DFT results

[r2SCAN meta-GGA] CsCu2S2 (space group I4/mmm), wavelength: 1400, thickness: 10: minimum plasma energy over polarizations = 1.09 eV, transparency bandwidth above the lowest plasmon energy = 0.59 eV, optical reflectance for 1400 nm light = 62 %, localized surface plasmon resonance quality factor −ε1/ε2 at 1400 nm = 4.14, L* = 58, a* (CIE 1976 L*a*b*) = -15
[r²SCAN+U] Li9Cr2F15 (space group Cm): average volume per atom = 9 A^3/atom